Computed values

Calculations on ZrGe5N8 (I-4) with PET-MAD-S 1.6 (machine-learned potential) yield a highest zone-centre vibration of the computed cell of 869.9 cm⁻¹.